Relaxed structures from a DFT study of C on Si's site near the interface of SiO2 on 4H-SiC(11-20)

They can include metastable forms and reference structures, such as a clean host or a free molecule. Learned potentials proposed many of the starting structures, and made any amorphous part.

A periodic cell (C81H4O57Si105, charge -2), relaxed in r2SCAN:
247
Lattice="10.6618 0 0 0 10.0772 0 0.455 0.5969 26.1351" pbc="T T T"
Si 7.907 0.415 0.054
C 8.184 2.31 0.383
C 6.347 9.499 0.532
Si 2.775 0.165 0.637
C 2.84 2.082 0.612
Si 6.361 2.768 0.731
Si 4.586 5.208 0.717
C 4.569 7.093 0.677
Si 6.379 7.631 0.651
Si 1.043 2.626 0.83
C 0.954 4.519 0.79
C 6.35 4.625 0.81
Si 9.955 5.373 0.801
C 10.125 7.21 0.791
C 1.071 9.518 0.768
Si 1.215 7.68 0.922
Si 5.462 0.156 2.116
Si 9.034 2.743 2.139
Si 0.06 0.166 2.208
C 5.514 2.046 2.234
Si 3.74 2.673 2.189
C 3.71 4.556 2.24
C 7.295 7.104 2.213
Si 9.055 7.839 2.214
C 3.681 9.622 2.188
C 8.978 9.689 2.176
C 0.13 2.057 2.292
C 9.05 4.631 2.257
Si 1.933 5.164 2.3
Si 7.274 5.229 2.306
Si 3.741 7.718 2.263
C 2.014 7.034 2.398
Si 2.804 0.17 3.74
Si 8.145 0.195 3.691
C 2.821 2.063 3.741
C 8.153 2.092 3.728
Si 6.402 7.742 3.747
C 6.36 9.623 3.7
Si 1.027 2.682 3.802
Si 6.384 2.685 3.768
C 1.032 4.565 3.824
C 6.371 4.576 3.812
Si 4.602 5.204 3.782
Si 9.924 5.228 3.796
C 4.633 7.103 3.784
C 9.924 7.126 3.783
Si 1.04 7.729 3.829
C 1.033 9.616 3.757
Si 0.138 0.167 5.297
Si 5.48 0.17 5.263
C 0.146 2.059 5.334
C 5.484 2.064 5.309
Si 3.707 2.684 5.291
Si 9.033 2.693 5.284
C 3.704 4.576 5.318
C 9.035 4.583 5.328
Si 1.928 5.205 5.339
Si 7.26 5.213 5.331
C 7.264 7.111 5.308
Si 3.712 7.727 5.308
Si 9.036 7.746 5.307
C 3.7 9.615 5.289
C 9.017 9.633 5.291
C 1.933 7.101 5.356
Si 2.811 0.168 6.83
Si 8.141 0.175 6.827
C 2.813 2.062 6.837
C 8.143 2.069 6.843
Si 6.368 2.688 6.85
C 4.594 7.101 6.848
Si 6.371 7.731 6.836
C 6.362 9.619 6.826
Si 1.032 2.686 6.862
C 1.038 4.575 6.876
C 6.368 4.577 6.868
Si 4.594 5.205 6.852
Si 9.922 5.211 6.858
C 9.921 7.108 6.858
Si 1.036 7.728 6.871
C 1.031 9.616 6.852
C 5.474 2.062 8.396
C 10.802 2.064 8.412
Si 3.697 2.683 8.375
Si 9.024 2.691 8.385
C 3.703 4.572 8.396
C 9.036 4.579 8.397
Si 1.925 5.205 8.405
Si 7.26 5.204 8.396
C 1.925 7.101 8.408
C 7.254 7.103 8.385
Si 3.702 7.723 8.378
Si 9.031 7.73 8.386
C 3.696 9.612 8.379
C 9.023 9.618 8.384
Si 5.474 10.246 8.369
Si 10.8 10.248 8.389
C 2.8 2.053 9.911
C 8.134 2.063 9.935
Si 6.358 2.685 9.935
C 6.374 4.573 9.941
Si 4.596 5.198 9.929
Si 9.924 5.205 9.924
C 4.595 7.093 9.909
C 9.925 7.102 9.93
Si 1.037 7.726 9.935
Si 6.37 7.725 9.915
C 1.023 9.617 9.939
C 6.354 9.615 9.924
Si 2.802 10.237 9.918
Si 8.134 10.247 9.918
Si 1.024 2.686 9.952
C 1.039 4.573 9.953
Si 3.68 2.674 11.438
Si 3.708 7.708 11.432
C 5.457 2.062 11.491
C 10.784 2.075 11.521
Si 9.014 2.687 11.469
C 3.705 4.557 11.47
C 9.043 4.574 11.469
Si 1.937 5.203 11.484
Si 7.263 5.203 11.468
C 1.93 7.098 11.473
C 7.281 7.1 11.452
Si 9.052 7.732 11.464
C 3.685 9.597 11.467
C 9.015 9.618 11.463
Si 5.451 10.247 11.464
Si 10.791 10.254 11.475
C 2.744 2.027 12.925
C 4.651 7.031 12.912
C 8.091 2.039 13.007
Si 6.337 2.68 13.05
C 6.384 4.563 13.035
Si 4.603 5.153 13.008
Si 9.954 5.222 12.98
C 9.952 7.107 13.017
Si 1.073 7.737 13.018
Si 6.39 7.734 12.96
C 1.005 9.613 13.021
C 6.316 9.621 13.004
Si 2.775 10.227 12.999
Si 8.092 10.219 12.996
Si 1.024 2.72 13.07
C 1.087 4.616 13.065
Si 3.572 2.586 14.446
Si 8.978 2.725 14.448
Si 3.857 7.673 14.407
C 9.041 4.605 14.498
Si 7.285 5.288 14.513
C 7.261 7.149 14.52
C 2.074 7.199 14.547
Si 9.021 7.694 14.538
C 3.724 9.514 14.498
C 8.994 9.55 14.484
Si 10.704 10.21 14.519
C 5.36 2.029 14.577
C 10.724 2.029 14.599
C 3.729 4.49 14.6
Si 1.996 5.315 14.605
Si 5.454 10.214 14.587
H 8.505 9.931 15.388
H 2.875 2.081 15.645
O 4.754 7.249 15.75
O 0.968 5.049 15.845
O 3.067 9.461 15.836
O 5.47 2.682 15.904
O 6.429 5 15.885
Si 10.021 5.303 15.927
O 9.701 6.914 15.872
O 0.567 9.465 15.881
O 6.196 9.454 15.856
O 8.453 2.334 15.977
O 0.345 2.414 16.016
Si 4.981 4.271 15.998
Si 6.29 7.806 15.983
Si 1.784 8.397 15.972
Si 9.688 2.79 16.952
O 9.614 4.41 17.239
O 4.313 4.594 17.427
O 1.64 7.6 17.367
O 6.919 7.466 17.452
O 9.674 2.03 18.346
Si 7.142 8.096 18.94
Si 4.47 4.267 18.991
Si 1.704 7.817 18.962
O 8.58 8.856 18.997
O 3.269 8.12 19.222
O 5.843 9.042 19.168
O 3.773 2.874 19.337
O 6.037 4.2 19.344
O 0.592 8.93 19.358
O 3.779 10.491 19.728
Si 9.284 2.086 19.909
O 3.754 5.388 19.888
O 1.397 6.504 19.87
Si 4.403 9.039 19.896
Si 9.8 9.192 20.034
O 7.721 2.384 20.122
O 7.174 7.047 20.165
Si 3.211 1.758 20.336
O 1.607 1.897 20.378
O 9.652 0.646 20.497
Si 6.819 3.611 20.632
O 10.11 3.224 20.702
Si 2.462 5.706 20.808
O 1.736 4.377 21.348
O 7.689 4.789 21.275
Si 0.903 2.992 21.352
O 9.706 8.357 21.396
O 4.593 8.593 21.43
Si 7.181 6.28 21.596
O 5.781 3.162 21.757
O 3.617 1.847 21.891
O 3.026 6.567 22.061
O 5.676 6.327 22.208
Si 4.418 7.331 22.428
Si 4.958 2.175 22.719
O 8.203 6.819 22.722
Si 8.991 8.232 22.845
O 5.807 0.834 22.938
O 0.799 2.417 22.857
O 7.836 9.345 23.059
O 4.412 7.895 23.925
O 10.186 8.194 23.937
Si 6.959 10.392 23.95
O 4.539 2.901 24.076
Si 0.76 3.131 24.308
O 9.895 3.694 24.37
O 2.183 3.971 24.372
O 7.825 1.481 24.587
O 7.798 4.345 24.632
C 8.828 3.619 25.212
Si 3.618 3.661 25.161
O 6.167 9.849 25.299
O 7.444 7.408 25.447
Si 3.994 8.388 25.409
Si 10.369 8.862 25.417
O 4.308 5.097 25.535
Si 7.838 5.796 25.53
O 9.129 9.825 25.518
O 0.967 9.928 25.53
O 3.759 10.019 25.452
O 9.457 5.879 25.631
O 0.795 2.38 25.725
O 2.513 7.739 25.735
H 6.007 2.87 25.754
H 1.942 5.515 26.06

A periodic cell (C81H4O57Si105, charge -2), relaxed in r2SCAN:
247
Lattice="10.6618 0 0 0 10.0772 0 0.455 0.5969 26.1351" pbc="T T T"
Si 2.818 0.157 0.617
C 2.761 2.073 0.56
Si 6.501 2.674 0.648
C 4.586 7.043 0.638
Si 6.387 7.592 0.599
C 6.453 9.486 0.589
C 6.393 4.549 0.712
Si 4.611 5.144 0.671
C 10.079 7.205 0.749
Si 8.151 0.175 0.834
Si 0.946 2.623 0.78
C 0.942 4.522 0.819
Si 9.928 5.323 0.787
C 1.112 9.499 0.762
Si 1.194 7.654 0.89
C 8.077 1.911 0.968
Si 5.496 0.166 2.118
Si 0.147 0.141 2.243
C 5.462 2.045 2.198
Si 3.713 2.654 2.151
C 3.716 4.538 2.22
Si 7.271 5.185 2.241
C 7.295 7.081 2.199
Si 3.755 7.701 2.228
C 3.707 9.609 2.188
C 0.14 2.022 2.319
Si 9.019 2.656 2.254
C 9.045 4.584 2.284
Si 1.941 5.147 2.289
Si 9.084 7.726 2.251
C 9.075 9.571 2.303
C 2.015 7.02 2.375
Si 2.837 0.154 3.739
C 2.821 2.045 3.745
Si 6.37 2.654 3.739
Si 6.411 7.72 3.733
C 6.385 9.605 3.716
Si 8.159 0.185 3.768
Si 1.044 2.656 3.808
C 1.049 4.541 3.831
C 6.375 4.553 3.782
Si 4.61 5.18 3.754
Si 9.934 5.183 3.807
C 4.64 7.085 3.767
C 9.953 7.075 3.808
Si 1.066 7.701 3.824
C 1.067 9.588 3.785
C 8.154 2.071 3.854
Si 0.16 0.154 5.313
Si 5.497 0.156 5.266
C 5.487 2.048 5.312
Si 3.716 2.668 5.279
C 3.719 4.561 5.313
Si 1.943 5.187 5.335
Si 7.27 5.189 5.304
C 7.28 7.09 5.303
Si 3.732 7.711 5.295
Si 9.054 7.718 5.316
C 3.722 9.599 5.297
C 9.043 9.605 5.329
C 0.154 2.045 5.356
Si 9.036 2.679 5.352
C 9.048 4.565 5.353
C 1.955 7.083 5.359
Si 2.83 0.158 6.829
C 2.824 2.053 6.841
Si 6.376 2.674 6.844
Si 4.609 5.195 6.84
C 4.614 7.091 6.845
Si 6.39 7.718 6.828
C 6.38 9.607 6.835
Si 8.158 0.161 6.851
C 8.15 2.053 6.896
Si 1.046 2.675 6.869
C 1.053 4.564 6.884
C 6.382 4.565 6.86
Si 9.938 5.201 6.863
C 9.944 7.095 6.87
Si 1.058 7.717 6.868
C 1.052 9.605 6.865
C 0.153 2.059 8.426
C 5.484 2.058 8.401
Si 3.708 2.678 8.372
Si 9.037 2.683 8.407
C 3.719 4.568 8.394
C 9.049 4.573 8.407
Si 1.944 5.2 8.403
Si 7.273 5.201 8.386
C 1.948 7.096 8.411
C 7.277 7.098 8.383
Si 3.724 7.718 8.37
Si 9.054 7.724 8.389
C 3.713 9.607 8.384
C 9.043 9.61 8.402
Si 0.157 10.242 8.394
Si 5.49 10.24 8.37
C 2.813 2.056 9.914
Si 6.368 2.685 9.937
C 6.386 4.574 9.938
Si 4.61 5.201 9.922
Si 9.941 5.207 9.927
C 4.617 7.095 9.908
C 9.949 7.102 9.935
Si 1.059 7.727 9.934
Si 6.392 7.726 9.91
C 1.04 9.619 9.945
C 6.371 9.616 9.925
Si 2.818 10.24 9.916
Si 8.149 10.246 9.925
C 8.143 2.063 9.951
Si 1.039 2.687 9.956
C 1.056 4.575 9.955
Si 3.69 2.681 11.438
C 7.303 7.107 11.45
Si 3.729 7.715 11.43
C 5.466 2.069 11.491
C 10.795 2.083 11.528
Si 9.024 2.694 11.474
C 3.72 4.564 11.469
C 9.059 4.582 11.468
Si 1.953 5.212 11.482
Si 7.281 5.209 11.464
C 1.954 7.106 11.473
Si 9.075 7.738 11.463
C 3.702 9.605 11.464
C 9.03 9.624 11.469
Si 5.467 10.254 11.455
Si 10.806 10.26 11.48
C 2.756 2.041 12.926
C 4.671 7.042 12.91
C 8.102 2.054 13.008
Si 6.35 2.696 13.043
C 6.4 4.578 13.027
Si 4.619 5.165 13.008
Si 9.971 5.239 12.976
C 9.976 7.121 13.014
Si 6.406 7.745 12.956
Si 1.096 7.75 13.018
C 1.02 9.627 13.022
C 6.327 9.636 12.994
Si 2.786 10.239 12.994
Si 8.105 10.234 12.995
Si 1.038 2.732 13.075
C 1.103 4.629 13.061
Si 3.585 2.606 14.447
Si 8.989 2.745 14.447
Si 3.878 7.689 14.405
C 9.056 4.625 14.486
Si 7.303 5.311 14.505
C 2.095 7.216 14.545
C 7.282 7.172 14.509
Si 9.041 7.713 14.533
C 3.74 9.531 14.487
C 9.008 9.568 14.479
Si 10.717 10.23 14.519
C 10.732 2.049 14.603
C 5.372 2.053 14.573
C 3.744 4.508 14.597
Si 2.012 5.335 14.607
Si 5.465 10.236 14.578
H 8.52 9.943 15.386
H 2.887 2.097 15.643
O 4.781 7.28 15.743
O 0.979 5.064 15.836
O 3.08 9.487 15.817
O 6.218 9.49 15.835
O 5.484 2.704 15.892
O 6.452 5.017 15.869
Si 10.034 5.328 15.921
O 9.723 6.939 15.86
O 0.582 9.486 15.874
O 0.332 2.44 16.019
O 8.445 2.363 15.963
Si 5.001 4.298 16.003
Si 6.316 7.844 15.976
Si 1.799 8.419 15.971
Si 9.667 2.827 16.955
O 9.604 4.45 17.223
O 4.352 4.644 17.424
O 6.965 7.543 17.43
O 1.645 7.623 17.354
O 9.614 2.101 18.354
Si 7.138 8.218 18.914
Si 4.526 4.34 19.001
Si 1.692 7.852 18.956
O 8.573 8.988 18.988
O 5.808 9.139 19.088
O 3.268 8.106 19.214
O 3.93 2.89 19.294
O 0.59 8.989 19.316
O 6.091 4.378 19.358
O 3.663 10.503 19.576
O 1.354 6.536 19.84
Si 4.372 9.102 19.837
Si 9.287 2.211 19.938
O 3.709 5.413 19.86
Si 9.815 9.309 20.013
O 7.137 7.178 20.122
O 7.743 2.558 20.197
Si 3.267 1.8 20.261
O 1.677 2.031 20.316
O 9.683 0.762 20.477
O 10.173 3.327 20.677
Si 6.856 3.815 20.684
Si 2.438 5.771 20.792
O 7.739 5.017 21.275
Si 0.952 3.052 21.352
O 1.761 4.453 21.398
O 9.743 8.518 21.402
O 4.581 8.726 21.391
Si 7.138 6.481 21.593
O 5.745 3.383 21.749
O 3.751 1.791 21.786
O 2.98 6.709 21.995
O 5.598 6.405 22.099
Si 4.386 7.439 22.367
Si 4.991 2.303 22.679
O 7.952 7.332 22.68
O 0.892 2.403 22.826
Si 8.97 8.579 22.832
O 5.937 1.063 23.017
O 8.173 9.95 23.125
O 7.917 2.489 23.774
Si 7.282 0.985 23.948
O 9.764 3.838 23.88
O 4.408 7.932 23.89
O 4.392 2.984 23.994
O 7.65 4.844 23.989
O 10.102 8.34 23.969
Si 0.574 3.249 24.2
O 2.038 4.073 24.377
C 8.403 3.643 24.464
Si 3.488 3.704 25.105
Si 7.853 5.708 25.384
O 7.499 7.371 25.435
Si 3.993 8.344 25.39
Si 10.309 8.996 25.434
O 6.598 10.579 25.368
O 4.241 5.098 25.523
O 1.007 9.944 25.528
O 3.922 9.984 25.494
O 9.458 5.677 25.638
O 9.198 10.146 25.596
O 0.565 2.549 25.662
H 6.109 2.865 25.66
O 2.503 7.736 25.706
H 1.915 5.508 26.078

A periodic cell (C81H4O57Si105, charge -1, net moment 1 μB), relaxed in r2SCAN:
247
Lattice="10.6618 0 0 0 10.0772 0 0.455 0.5969 26.1351" pbc="T T T"
Si 7.915 0.409 0.064
C 8.178 2.297 0.41
C 6.353 9.502 0.541
Si 2.774 0.165 0.635
C 2.836 2.082 0.612
Si 6.377 7.632 0.644
Si 6.349 2.763 0.728
Si 4.581 5.21 0.721
C 4.569 7.094 0.678
Si 1.042 2.626 0.826
C 0.957 4.518 0.802
C 6.345 4.621 0.824
Si 9.962 5.371 0.817
C 10.128 7.204 0.793
C 1.072 9.517 0.769
Si 1.218 7.679 0.921
Si 5.46 0.156 2.119
Si 9.044 2.738 2.129
Si 0.062 0.164 2.208
C 5.506 2.048 2.239
Si 3.734 2.674 2.188
C 3.708 4.557 2.246
C 7.298 7.105 2.21
Si 9.058 7.838 2.211
C 3.681 9.624 2.19
C 8.981 9.687 2.178
C 0.132 2.056 2.295
C 9.048 4.626 2.273
Si 1.936 5.167 2.304
Si 7.273 5.235 2.312
Si 3.744 7.72 2.261
C 2.017 7.036 2.401
Si 2.803 0.17 3.739
Si 8.144 0.194 3.686
C 2.818 2.065 3.743
C 8.149 2.095 3.714
Si 6.404 7.743 3.744
C 6.36 9.624 3.703
Si 1.028 2.682 3.804
Si 6.377 2.685 3.771
C 1.033 4.566 3.83
C 6.368 4.577 3.818
Si 4.601 5.207 3.783
Si 9.925 5.231 3.804
C 4.637 7.105 3.785
C 9.928 7.127 3.784
Si 1.044 7.732 3.829
C 1.033 9.617 3.759
Si 0.137 0.168 5.296
Si 5.479 0.169 5.263
C 0.143 2.062 5.336
C 5.481 2.064 5.311
Si 3.703 2.686 5.289
Si 9.03 2.694 5.279
C 3.704 4.578 5.322
C 9.034 4.584 5.333
Si 1.928 5.209 5.341
Si 7.26 5.216 5.332
C 7.269 7.112 5.308
Si 3.715 7.729 5.307
Si 9.039 7.748 5.305
C 3.7 9.617 5.291
C 9.015 9.636 5.292
C 1.938 7.104 5.358
Si 2.809 0.169 6.829
Si 8.14 0.175 6.825
C 2.809 2.064 6.837
C 8.139 2.071 6.838
Si 6.364 2.688 6.847
C 4.598 7.104 6.849
Si 6.373 7.732 6.835
C 6.361 9.62 6.827
Si 1.029 2.688 6.863
C 1.036 4.577 6.879
C 6.367 4.579 6.87
Si 4.593 5.209 6.853
Si 9.922 5.214 6.858
C 9.925 7.111 6.858
Si 1.04 7.731 6.869
C 1.03 9.619 6.852
C 5.471 2.064 8.395
C 10.799 2.066 8.412
Si 3.692 2.685 8.373
Si 9.023 2.691 8.38
C 3.701 4.575 8.396
C 9.032 4.58 8.397
Si 1.926 5.208 8.406
Si 7.257 5.21 8.395
C 1.93 7.104 8.409
C 7.26 7.106 8.384
Si 3.706 7.726 8.376
Si 9.036 7.732 8.385
C 3.695 9.614 8.38
C 9.022 9.621 8.383
Si 5.472 10.246 8.369
Si 10.8 10.249 8.387
C 2.797 2.057 9.909
C 8.129 2.065 9.928
Si 6.353 2.686 9.937
C 6.369 4.575 9.941
Si 4.593 5.203 9.928
Si 9.924 5.209 9.925
C 4.599 7.097 9.909
C 9.93 7.104 9.929
Si 1.04 7.729 9.935
Si 6.375 7.727 9.914
C 1.021 9.621 9.938
C 6.354 9.617 9.921
Si 2.8 10.241 9.916
Si 8.132 10.246 9.916
Si 1.022 2.688 9.951
C 1.038 4.576 9.952
Si 3.675 2.677 11.438
Si 3.711 7.71 11.434
C 5.452 2.064 11.488
C 10.78 2.078 11.519
Si 9.01 2.689 11.464
C 3.703 4.559 11.469
C 9.041 4.577 11.464
Si 1.936 5.207 11.484
Si 7.263 5.205 11.47
C 1.935 7.102 11.472
C 7.286 7.102 11.452
Si 9.057 7.733 11.464
C 3.685 9.6 11.463
C 9.013 9.62 11.461
Si 5.45 10.248 11.457
Si 10.789 10.255 11.477
C 2.741 2.03 12.922
C 4.653 7.032 12.912
C 8.089 2.043 13.001
Si 6.336 2.683 13.044
C 6.383 4.567 13.031
Si 4.602 5.155 13.011
Si 9.953 5.227 12.979
C 9.957 7.11 13.015
Si 1.077 7.739 13.02
Si 6.389 7.734 12.962
C 1.004 9.615 13.019
C 6.31 9.625 12.997
Si 2.771 10.227 12.996
Si 8.09 10.223 12.992
Si 1.023 2.72 13.068
C 1.085 4.618 13.06
Si 3.571 2.587 14.445
Si 8.977 2.725 14.447
Si 3.859 7.674 14.409
C 9.037 4.605 14.491
Si 7.284 5.293 14.512
C 2.077 7.2 14.547
C 7.263 7.154 14.517
Si 9.023 7.695 14.54
C 3.723 9.516 14.492
C 8.991 9.552 14.477
Si 10.701 10.211 14.519
C 5.36 2.033 14.574
C 10.722 2.03 14.594
C 3.726 4.491 14.597
Si 1.993 5.319 14.609
Si 5.453 10.214 14.589
H 8.5 9.931 15.381
H 2.875 2.075 15.64
O 4.757 7.255 15.749
O 0.962 5.046 15.841
O 3.062 9.471 15.822
O 5.47 2.685 15.891
O 6.427 5.001 15.878
Si 10.016 5.302 15.929
O 9.701 6.913 15.869
O 0.563 9.461 15.875
O 6.2 9.458 15.85
O 8.447 2.33 15.967
O 0.337 2.419 16.006
Si 4.98 4.275 16.002
Si 6.294 7.81 15.989
Si 1.784 8.399 15.975
Si 9.679 2.786 16.952
O 9.602 4.407 17.233
O 4.315 4.59 17.428
O 6.927 7.468 17.449
O 1.647 7.601 17.365
O 9.667 2.025 18.341
Si 7.149 8.095 18.944
Si 4.475 4.263 18.996
Si 1.711 7.812 18.965
O 8.587 8.851 18.995
O 3.277 8.112 19.219
O 5.848 9.038 19.164
O 3.778 2.869 19.333
O 6.043 4.197 19.341
O 0.598 8.925 19.356
O 3.781 10.486 19.719
Si 9.287 2.082 19.91
O 3.758 5.384 19.89
O 1.401 6.497 19.867
Si 4.408 9.035 19.894
Si 9.808 9.188 20.033
O 7.724 2.379 20.126
O 7.178 7.043 20.165
Si 3.216 1.751 20.332
O 1.612 1.893 20.374
O 9.658 0.642 20.495
Si 6.823 3.609 20.633
O 10.116 3.22 20.698
Si 2.465 5.702 20.809
Si 0.91 2.987 21.349
O 7.694 4.787 21.277
O 1.742 4.372 21.352
O 9.711 8.355 21.396
O 4.598 8.594 21.429
Si 7.183 6.276 21.597
O 5.782 3.164 21.758
O 3.624 1.836 21.887
O 3.028 6.567 22.061
O 5.678 6.324 22.21
Si 4.421 7.33 22.424
Si 4.959 2.177 22.717
O 8.202 6.819 22.725
Si 8.994 8.228 22.842
O 0.81 2.409 22.856
O 5.814 0.842 22.953
O 7.847 9.349 23.068
O 4.416 7.894 23.925
O 10.185 8.183 23.942
Si 6.968 10.394 23.954
O 4.529 2.904 24.074
Si 0.748 3.126 24.302
O 9.88 3.678 24.346
O 2.167 3.977 24.384
O 7.835 1.478 24.603
O 7.782 4.372 24.635
C 8.814 3.605 25.191
Si 3.609 3.665 25.155
O 6.18 9.841 25.308
O 7.436 7.389 25.444
Si 3.995 8.387 25.403
Si 10.373 8.855 25.415
O 4.307 5.095 25.542
Si 7.838 5.79 25.546
O 9.129 9.811 25.537
O 0.967 9.927 25.534
O 3.766 10.019 25.456
O 0.779 2.387 25.73
O 9.451 5.84 25.665
O 2.515 7.738 25.736
H 6.002 2.856 25.753
H 1.939 5.518 26.07

A periodic cell (C81H4O57Si105, charge -1, net moment 1 μB), relaxed in r2SCAN:
247
Lattice="10.6618 0 0 0 10.0772 0 0.455 0.5969 26.1351" pbc="T T T"
Si 2.81 0.163 0.619
C 2.759 2.082 0.56
C 4.576 7.057 0.639
Si 6.373 7.605 0.608
C 6.453 9.505 0.588
Si 6.418 2.668 0.746
C 6.372 4.553 0.743
Si 4.597 5.161 0.684
C 10.06 7.218 0.74
Si 8.142 0.222 0.802
Si 0.944 2.64 0.768
C 0.939 4.535 0.809
Si 9.927 5.335 0.796
C 1.101 9.513 0.763
C 8.068 1.992 0.856
Si 1.182 7.666 0.887
Si 5.473 0.157 2.135
Si 0.135 0.16 2.241
C 5.432 2.04 2.237
Si 3.684 2.663 2.167
Si 8.995 2.678 2.221
C 3.702 4.548 2.224
C 7.279 7.096 2.199
Si 3.74 7.708 2.233
Si 9.065 7.75 2.245
C 3.691 9.615 2.19
C 0.12 2.041 2.296
C 9.034 4.603 2.285
Si 1.929 5.159 2.291
Si 7.261 5.202 2.265
C 9.05 9.607 2.281
C 1.999 7.03 2.371
Si 2.819 0.163 3.744
C 2.798 2.054 3.745
Si 6.395 7.727 3.742
C 6.371 9.611 3.719
Si 8.146 0.191 3.775
C 8.14 2.079 3.826
Si 1.021 2.669 3.802
Si 6.355 2.665 3.765
C 1.033 4.553 3.827
C 6.361 4.562 3.791
Si 4.593 5.19 3.764
Si 9.92 5.198 3.81
C 4.625 7.093 3.768
C 9.935 7.094 3.798
Si 1.051 7.712 3.824
C 1.049 9.6 3.779
Si 0.147 0.163 5.315
Si 5.481 0.163 5.275
C 0.139 2.054 5.347
C 5.471 2.056 5.319
Si 3.697 2.677 5.286
Si 9.022 2.686 5.339
C 3.703 4.569 5.314
C 9.033 4.574 5.348
Si 1.928 5.196 5.338
Si 7.256 5.2 5.316
C 7.267 7.099 5.303
Si 3.716 7.719 5.3
Si 9.04 7.726 5.318
C 3.706 9.608 5.296
C 9.03 9.614 5.324
C 1.939 7.092 5.354
Si 2.815 0.165 6.834
C 2.809 2.06 6.841
Si 4.594 5.202 6.846
C 4.6 7.098 6.843
Si 6.375 7.725 6.834
C 6.366 9.613 6.835
Si 8.144 0.169 6.851
C 8.137 2.062 6.883
Si 1.032 2.682 6.869
Si 6.361 2.682 6.853
C 1.038 4.572 6.881
C 6.368 4.573 6.862
Si 9.924 5.208 6.866
C 9.93 7.103 6.865
Si 1.045 7.724 6.87
C 1.037 9.612 6.862
C 5.471 2.063 8.401
C 10.802 2.065 8.421
Si 3.694 2.685 8.376
Si 9.025 2.689 8.405
C 3.705 4.574 8.394
C 9.036 4.579 8.405
Si 1.93 5.207 8.406
Si 7.26 5.208 8.391
C 1.935 7.103 8.408
C 7.265 7.104 8.382
Si 3.711 7.724 8.374
Si 9.04 7.729 8.39
C 3.7 9.613 8.383
C 9.029 9.617 8.397
Si 5.476 10.245 8.374
Si 10.806 10.248 8.396
C 2.801 2.061 9.913
C 8.132 2.068 9.946
Si 6.356 2.689 9.941
C 6.374 4.579 9.938
Si 4.598 5.206 9.926
Si 9.93 5.212 9.928
C 4.605 7.1 9.906
C 9.937 7.107 9.931
Si 1.047 7.732 9.936
Si 6.38 7.73 9.912
C 1.028 9.624 9.943
C 6.36 9.62 9.924
Si 2.806 10.245 9.919
Si 8.137 10.25 9.926
Si 1.027 2.692 9.958
C 1.044 4.58 9.954
Si 3.68 2.685 11.441
C 7.293 7.111 11.448
Si 3.718 7.718 11.432
C 5.455 2.072 11.491
C 10.785 2.087 11.527
Si 9.015 2.697 11.473
C 3.71 4.568 11.469
C 9.048 4.586 11.466
Si 1.943 5.216 11.484
Si 7.27 5.213 11.466
C 1.943 7.11 11.47
Si 9.064 7.741 11.464
C 3.691 9.609 11.463
C 9.02 9.628 11.467
Si 5.456 10.257 11.457
Si 10.796 10.264 11.482
C 2.747 2.044 12.927
C 4.662 7.045 12.909
C 8.094 2.056 13.005
Si 6.341 2.698 13.044
C 6.391 4.58 13.027
Si 4.609 5.168 13.011
Si 9.963 5.241 12.977
C 9.967 7.123 13.012
Si 6.396 7.748 12.956
Si 1.087 7.753 13.019
C 1.011 9.629 13.022
C 6.317 9.639 12.994
Si 2.777 10.241 12.996
Si 8.096 10.236 12.995
Si 1.029 2.734 13.076
C 1.094 4.631 13.061
Si 3.577 2.607 14.45
Si 8.98 2.745 14.446
Si 3.87 7.691 14.407
C 9.048 4.625 14.485
Si 7.298 5.313 14.503
C 2.087 7.217 14.544
C 7.274 7.173 14.506
Si 9.033 7.714 14.533
C 3.732 9.532 14.488
C 8.999 9.569 14.478
Si 10.708 10.23 14.522
C 10.724 2.049 14.603
C 5.364 2.053 14.574
C 3.736 4.51 14.6
Si 2.003 5.337 14.61
Si 5.458 10.236 14.582
H 8.508 9.945 15.384
H 2.878 2.096 15.645
O 4.774 7.279 15.745
O 0.97 5.064 15.839
O 3.071 9.49 15.816
O 6.212 9.486 15.838
O 5.478 2.705 15.891
O 6.448 5.019 15.868
Si 10.025 5.328 15.922
O 9.714 6.938 15.861
O 0.572 9.483 15.876
O 0.324 2.44 16.019
O 8.436 2.361 15.962
Si 4.999 4.299 16.002
Si 6.311 7.84 15.974
Si 1.793 8.42 15.969
Si 9.659 2.825 16.953
O 9.596 4.447 17.226
O 4.369 4.643 17.434
O 6.967 7.529 17.427
O 1.655 7.621 17.354
O 9.605 2.093 18.352
Si 7.166 8.198 18.905
Si 4.567 4.333 19.002
Si 1.719 7.836 18.953
O 8.603 8.963 18.975
O 5.842 9.118 19.108
O 3.3 8.075 19.215
O 4.022 2.863 19.303
O 0.625 8.976 19.332
O 6.133 4.398 19.369
O 3.686 10.478 19.562
O 1.381 6.519 19.839
Si 4.397 9.08 19.833
Si 9.298 2.186 19.936
O 3.737 5.381 19.88
Si 9.839 9.285 20.004
O 7.187 7.159 20.125
Si 3.322 1.78 20.246
O 7.759 2.541 20.228
O 1.733 2.038 20.278
O 9.699 0.737 20.478
O 10.197 3.292 20.682
Si 6.875 3.807 20.69
Si 2.462 5.758 20.793
Si 0.994 3.034 21.317
O 7.754 4.987 21.337
O 1.771 4.447 21.408
O 9.751 8.48 21.39
O 4.595 8.723 21.396
Si 7.164 6.468 21.588
O 3.795 1.757 21.781
O 5.758 3.399 21.762
O 3.005 6.692 22.001
O 5.633 6.418 22.119
Si 4.402 7.438 22.369
Si 5.017 2.3 22.675
O 8.02 7.235 22.713
O 0.963 2.364 22.796
Si 9.001 8.517 22.824
O 6.02 1.107 23.016
O 8.157 9.859 23.121
O 8.147 2.371 23.76
O 9.878 3.876 23.776
Si 7.34 0.928 23.947
O 4.414 7.936 23.895
O 4.423 2.957 24.005
O 10.129 8.331 23.973
Si 0.688 3.23 24.149
O 7.72 4.615 24.19
C 8.632 3.543 24.281
O 2.099 4.081 24.348
Si 3.532 3.7 25.11
Si 7.853 5.718 25.448
O 7.494 7.356 25.44
Si 3.982 8.355 25.386
Si 10.306 9.014 25.427
O 6.603 10.607 25.367
O 4.267 5.102 25.52
O 0.993 9.97 25.53
O 3.918 9.995 25.494
O 0.578 2.578 25.622
O 9.186 10.168 25.569
H 6.089 2.891 25.697
O 9.452 5.618 25.655
O 2.49 7.753 25.701
H 1.911 5.526 26.068
